Computed values

At the r²SCAN level, Ba$_2$SnMo$_2$N$_4$ (Pmc2$_1$) shows a net magnetic moment μ of 0.00 μB/atom. According to r²SCAN, CaCoCrVSe$_6$ (P312) has a net magnetic moment μ of 0.40 μB/atom. According to r²SCAN, V$_6$ZnSn (Pmm2) (remark: the magnetic order is undecided) has a net magnetic moment μ of 0.00 μB/atom. At the r²SCAN+rVV10 level, CuMoO$_3$ (C2/c) shows a net magnetic moment μ of 0.00 μB/atom. According to r²SCAN+rVV10, Al2Sn2O5 (P21) has a net magnetic moment μ of 0.00 μB/atom. At the r²SCAN+rVV10 level, NiMnTe$_3$ (R$\bar{3}$) (remark: the magnetic order is undecided) shows a net magnetic moment μ of 0.67 μB/atom. At the r²SCAN+U level, MgNiZrO$_4$ (Pnma) shows a net magnetic moment μ of 0.00 μB/atom. At the r²SCAN+rVV10 level, ZnAl$_2$TaS$_6$ (P2$_1$/c) shows a net magnetic moment μ of 0.00 μB/atom. According to r²SCAN+rVV10, LiPb$_4$MnTa$_5$S$_{11}$ (R3m) (remark: the magnetic order is undecided) has a net magnetic moment μ of 0.00 μB/atom. At the r²SCAN level, MgScNb$_2$N$_5$ (Cm) shows a net magnetic moment μ of 0.00 μB/atom. At the r²SCAN level, ScSnNbO$_6$ (Pbca) shows a net magnetic moment μ of 0.00 μB/atom. At the r²SCAN level, Ba$_2$MoSnAs$_4$ (P2$_1$/m) shows a net magnetic moment μ of 0.00 μB/atom. At the r²SCAN+U level, Mg2Pd3Ti2O12 (P-1) shows a net magnetic moment μ of 0.00 μB/atom. At the r²SCAN level, AlBO$_3$ (Pbcn) shows a net magnetic moment μ of 0.00 μB/atom. At the r²SCAN level, LaCo$_2$C$_2$ (P4/mbm) shows a net magnetic moment μ of 0.00 μB/atom. According to r²SCAN+rVV10, LaBiRuO$_5$ (Pnma) has a net magnetic moment μ of 0.00 μB/atom.